r²SCAN predicts that orthorhombic iron boride (FeB) in Cmcm ((001) in-plane biaxial strain of -1.2%) has a lowest zone-center optical phonon frequency (negative if imaginary) of 260.7 cm-1. Stillinger-Weber (force field) gives monoclinic ordered Cd0.75Zn0.25S0.75Te0.25 in Pm ((010) in-plane biaxial strain of +0.5%) a lowest zone-center optical phonon frequency (negative if imaginary) of 78.90 cm-1. r²SCAN gives rhombohedral ordered NbGa0.5Al1.5 in R-3m (pressure: 6 GPa) a lowest zone-center optical phonon frequency (negative if imaginary) of 112.2 cm-1. rVV10 gives rhombohedral vanadium sulfide (VS2) in R3m (ε_[1-100] = -3.6%, uniaxial) a lowest zone-center optical phonon frequency (negative if imaginary) of 197.3 cm-1. PBEsol+SOC predicts that Fr2TlScCl6 in Fm-3m has a lowest zone-center optical phonon frequency (negative if imaginary) of -29.67 cm-1. r²SCAN gives HfO2 in P42/nmc (-3% biaxial strain in the (110) plane) a lowest zone-center optical phonon frequency (negative if imaginary) of 108.5 cm-1, a Tr(κL)/3 at 300 K of 7.670 W/(m K), a κph(300 K) perpendicular to the c axis of 8.343 W/(m K), a lattice thermal conductivity κL along c at 300 K of 6.322 W/(m K) and an isotopically pure lattice thermal conductivity κ_pure at 300 K, averaged over x, y and z of 7.680 W/(m K). Experiment gives unstrained HfO2 (monoclinic, P21/c) a thermal conductivity of 1.14 W/(m K) and a thermal conductivity of 1.67 W/(m K) (311 K). Experiment gives unstrained HfO2 (phase not stated) a thermal conductivity of 1.67 W/(m K) (311 K). r2SCAN+D3(BJ)-ATM predicts that cubic francium lutetium silver bromide (Fr2LuAgBr6) in Fm-3m has a lowest zone-center optical phonon frequency (negative if imaginary) of 25.49 cm-1, an average ε∞ of 3.477, a n∞ (orientational average) of 1.865 and a double refraction (ne − no) of 0.000. rigid-ion Morse (force field) gives NiAs-type BaO (biaxially strained by -3% in the (11-20) plane, cell otherwise fixed) a lowest zone-center optical phonon frequency (negative if imaginary) of 94.77 cm-1. LDA predicts that beta-BaZrP2O8 has a lowest zone-center optical phonon frequency (negative if imaginary) of -51.35 cm-1. PET-OMat-S (machine-learned potential) gives rhombohedral lithium copper bromide (Li4CuBr5) in R3m a lowest zone-center optical phonon frequency (negative if imaginary) of 22.80 cm-1. GGA-PBEsol predicts that tetragonal zirconium nickel silicide (ZrNi2Si2) in I4/mmm (pressure: 10 GPa) has a lowest zone-center optical phonon frequency (negative if imaginary) of 190.5 cm-1. GGA-PBEsol gives cubic sodium yttrium osmium hydride (NaYOsH6) in F-43m (pressure: 4 GPa) a lowest zone-center optical phonon frequency (negative if imaginary) of 174.0 cm-1, an average ε∞ of 5.520, a n∞ (orientational average) of 2.349 and a double refraction (ne − no) of 0.000. r²SCAN gives cubic titanium palladium silicide (TiPd3Si8) in Pm-3m (with the lattice vectors of NiPd3Si8) a lowest zone-center optical phonon frequency (negative if imaginary) of -131.6 cm-1. GGA-PBEsol predicts that tetragonal rubidium mercury selenide (Rb2HgSe2) in I4/mmm has a lowest zone-center optical phonon frequency (negative if imaginary) of 11.85 cm-1, an average ε∞ of 3.564, a Tr(κL)/3 at 300 K of 1.039 W/(m K), a κph(300 K) perpendicular to the c axis of 1.194 W/(m K), a lattice thermal conductivity κL along c at 300 K of 0.730 W/(m K) and an isotopically pure lattice thermal conductivity κ_pure at 300 K, averaged over x, y and z of 1.041 W/(m K). HSE gives Zn2N in Pnnm (on the lattice of Co2N) a lowest zone-center optical phonon frequency (negative if imaginary) of -53.52 cm-1. r²SCAN predicts that theta-Al2O3 ((001) in-plane biaxial strain of -1%) has a lowest zone-center optical phonon frequency (negative if imaginary) of 196.9 cm-1, an average ε∞ of 2.971 and a n∞ (orientational average) of 1.724. Experimentally, unstrained Al2O3 (phase not stated) has an electronic permittivity of 3.1. Experimentally, unstrained Al2O3 (sapphire, R-3c) has a refractive index of 1.76 (birefringent). GGA-PBEsol gives monoclinic Ag2SiS3 in Cc a lowest zone-center optical phonon frequency (negative if imaginary) of 26.96 cm-1. LDA predicts that monoclinic tin sulfide (SnS2) in P2_1/c has a lowest zone-center optical phonon frequency (negative if imaginary) of 39.53 cm-1. HSE gives cubic Mg-Ir-Cu-Al compound MgIrCuAl in F-43m a lowest zone-center optical phonon frequency (negative if imaginary) of 122.9 cm-1. r²SCAN predicts that orthorhombic Nb-W compound NbW3 in Immm (pressure: 6 GPa) has a lowest zone-center optical phonon frequency (negative if imaginary) of 158.5 cm-1. GGA-PBEsol gives monoclinic LiHSe in Cc (ε_[001] = -1.6%, uniaxial) a lowest zone-center optical phonon frequency (negative if imaginary) of 75.08 cm-1. LDA predicts that SC16 GaAs has a lowest zone-center optical phonon frequency (negative if imaginary) of 61.00 cm-1. HSE predicts that trigonal ordered Mg0.5Hg0.5S0.25Se0.75 in P3m1 has a lowest zone-center optical phonon frequency (negative if imaginary) of 22.46 cm-1. GGA-PBEsol gives tetragonal SrHfO3 in I4/mcm ((100) in-plane biaxial strain of +3%) a lowest zone-center optical phonon frequency (negative if imaginary) of -65.57 cm-1, an average ε∞ of 4.495 and a n∞ (orientational average) of 2.120. GGA-PBEsol predicts that cubic Sr-Y-Al compound SrYAl4 in F-43m ((110) in-plane biaxial strain of +1%) has a lowest zone-center optical phonon frequency (negative if imaginary) of 135.1 cm-1. PET-MAD-S 1.6 (machine-learned potential) gives monoclinic YLu3C2F4 in Cm a lowest zone-center optical phonon frequency (negative if imaginary) of 95.34 cm-1. r²SCAN predicts that chalcopyrite AgAlS2 (pressure: 0.5 GPa) has a lowest zone-center optical phonon frequency (negative if imaginary) of 36.12 cm-1, an average ε∞ of 5.276, a n∞ (orientational average) of 2.297 and a double refraction (ne − no) of -0.077. In the lab, AgAlS2 (chalcopyrite, I-42d) at ambient pressure shows a refractive index of 2.3. GGA-PBEsol predicts that trigonal Pd-In compound Pd2In3 in P-3m1 (ε_[11-20] = -1%, uniaxial) has a lowest zone-center optical phonon frequency (negative if imaginary) of 91.62 cm-1. GGA-PBEsol predicts that rhombohedral lanthanum bismuth aluminum oxide (LaBiAl2O6) in R3 ((0001) in-plane biaxial strain of +1%) has a lowest zone-center optical phonon frequency (negative if imaginary) of 86.03 cm-1, an average ε∞ of 5.605, a n∞ (orientational average) of 2.368 and a double refraction (ne − no) of -0.035. r²SCAN gives Ag3As11 in Cm (+1% biaxial strain in the (001) plane) a lowest zone-center optical phonon frequency (negative if imaginary) of 36.97 cm-1. PET-OMat-S (machine-learned potential) gives tetragonal Y-Ag-Zn compound YAg2Zn2 in I4/mmm a lowest zone-center optical phonon frequency (negative if imaginary) of 85.89 cm-1. GGA-PBEsol predicts that Sc2ZrTiCu8 in I4/mmm has a lowest zone-center optical phonon frequency (negative if imaginary) of 40.82 cm-1.